Relaxed structures from a DFT study of the etch step (*N)2(*NH)Si(OH) + HF(g) → (*N)2SiF(OH)···*NH2 (HF adding across the Si-N back bond (to *NH), with a neighbouring group of the surface as the proton's relay) on β-Si3N4(0001) with 6.0 OH and 6.0 NH per nm²

They can include metastable forms, forms that only their symmetry keeps from distorting, and reference structures, such as a clean host or a free molecule. Many lattices were held, and may come from another functional. Learned potentials proposed many of the starting structures, and made any amorphous part.

A slab (1 F, 37 H, 60 N, 9 O and 45 Si atoms), relaxed in r2SCAN+rVV10 with the first 60 atoms held:
152
Lattice="13.1581 0 0 -6.5791 11.3953 0 0 0 22.5" pbc="T T F"
H 10.907 0.976 6
H 6.859 1.361 6
H 1.971 1.461 6
H 4.328 4.775 6
H 0.28 5.159 6
H 8.55 5.26 6
H -2.251 8.573 6
H 6.859 8.958 6
H 1.971 9.058 6
H 4.546 1.866 6.36
H -0.657 2.727 6.36
H 9.269 3.005 6.359
H -2.033 5.664 6.36
H 5.922 6.525 6.36
H 2.689 6.803 6.359
H 4.546 9.463 6.36
H -0.657 10.323 6.36
H -3.89 10.602 6.359
N 8.772 0 7.197
Si 10.487 0.212 7.197
Si 7.731 1.379 7.197
Si 1.52 2.207 7.197
N -0.203 2.392 7.197
N 4.609 2.426 7.197
N 8.752 2.779 7.197
N 2.193 3.798 7.197
Si 3.908 4.011 7.197
Si 1.152 5.177 7.197
Si 8.099 6.006 7.197
N -1.97 6.225 7.197
N 6.376 6.191 7.197
N 2.173 6.577 7.197
N -4.386 7.597 7.197
Si -2.672 7.809 7.197
Si 7.731 8.975 7.197
Si 1.52 9.804 7.197
N -0.203 9.989 7.197
N 4.609 10.023 7.197
N -4.406 10.375 7.197
N 4.386 0 8.649
N 10.985 1.02 8.649
N 1.97 1.372 8.649
N 6.783 1.406 8.649
Si 5.059 1.591 8.649
Si -1.152 2.42 8.649
Si 9.251 3.586 8.649
N -2.193 3.799 8.649
N 4.406 4.818 8.649
N 0.203 5.205 8.649
N 8.549 5.171 8.649
Si -1.52 5.389 8.649
Si 5.427 6.218 8.649
Si 2.672 7.384 8.649
N 4.386 7.597 8.649
N -2.173 8.617 8.649
N 1.97 8.969 8.649
N 6.782 9.003 8.649
Si 5.059 9.188 8.649
Si -1.152 10.017 8.649
Si -3.908 11.183 8.649
N 8.772 -0.001 10.124
Si 10.492 0.196 10.093
Si 7.74 1.39 10.098
Si 1.511 2.211 10.099
N -0.217 2.398 10.099
N 4.612 2.41 10.097
N 8.767 2.789 10.098
N 2.193 3.802 10.119
Si 3.913 3.998 10.095
Si 1.161 5.194 10.096
Si 8.084 6.008 10.096
N -1.964 6.209 10.097
N 6.358 6.187 10.098
N 2.183 6.593 10.101
N -4.382 7.593 10.107
Si -2.665 7.798 10.099
Si 7.739 8.978 10.099
Si 1.5 9.805 10.1
N -0.224 10 10.1
N 4.617 10.007 10.098
N -4.402 10.389 10.101
N 10.989 1.008 11.542
N 6.798 1.431 11.55
N 4.412 4.793 11.547
N 0.216 5.227 11.547
N 8.518 5.17 11.545
N -2.163 8.596 11.547
N 6.796 8.973 11.54
N 1.95 1.386 11.56
Si 5.074 1.584 11.558
Si -1.169 2.415 11.55
Si 9.243 3.607 11.558
Si -1.506 5.397 11.563
Si 5.416 6.203 11.563
Si 2.666 7.411 11.565
N 1.938 8.976 11.552
Si 5.086 9.174 11.557
Si -1.17 10.007 11.567
Si -3.93 11.19 11.574
N 4.375 0.003 11.663
N -2.193 3.805 11.66
N 4.384 7.59 11.655
N 4.563 10.047 12.924
N -4.469 10.333 12.941
Si 10.468 0.202 12.985
Si 7.729 1.362 13.017
Si 1.529 2.221 13.008
N -0.186 2.428 12.986
N 4.561 2.447 12.963
N 8.763 2.731 12.963
Si 3.882 4.024 13.007
Si 1.148 5.175 13.01
Si 8.114 6.015 13.011
N 6.405 6.2 12.975
N -2.014 6.252 12.967
N 2.176 6.541 12.971
Si -2.7 7.836 13.019
Si 7.712 8.949 13.025
Si 1.542 9.815 13.025
N -0.161 10.029 12.963
N 2.179 3.807 13.143
N 8.768 7.589 13.113
N 8.776 0.009 13.163
H 4.103 1.811 13.616
H 9.519 2.67 13.643
H -0.449 3.219 13.582
H -2.493 5.633 13.624
H 2.943 6.455 13.64
H 6.106 6.921 13.636
H -0.485 10.715 13.646
H 4.353 9.452 13.72
H -3.996 10.593 13.8
H 11.895 1.493 14.008
H 6.017 1.985 14.22
H 5.249 5.203 14.243
H -0.579 5.75 14.227
O 11.05 1.047 14.291
O 6.746 1.348 14.32
O 2.066 1.353 14.3
H 8.426 4.241 14.258
O 4.335 4.879 14.322
O 0.158 5.116 14.31
O 8.645 5.185 14.315
H 1.848 8.047 14.28
O -2.229 8.665 14.338
O 6.76 8.817 14.334
H -1.309 8.966 14.277
O 2.04 8.996 14.341
H 6.368 9.591 14.777
H 2.03 1.822 15.141
H 11.682 0.036 15.32
F 5.607 10.768 15.808
